First-principles data

HfCp2Cl2 adsorbed on bare RuO2(110), adsorbed as the whole molecule, 0.85 per square nanometre / r²SCAN+rVV10 (remark: partly dissociated, with a bond stretched by over 18%; the slab's magnetism is unchecked; the slab's magnetism is probably much exaggerated; at best metastable, as a reacted form is lower in r2SCAN+rVV10) / maximum change in Hf–Cl bond length upon adsorption 0.128 Å / largest change in C-C bond length on adsorption 0.118 Å